* Zn₃Pb₂S₂Se₃ [#160]: optB86b-vdW (remark: doubtful: it includes the strain energy of another functional's geometry) E_f -0.55 eV per atom